First-principles data

| Compound | Symmetry | Case | Theory | Work function φ [eV] |
|---|---|---|---|---|
| KNi2Ga9 | P6/mmm | (10-11) surface, no spin | r²SCAN | 3.65 |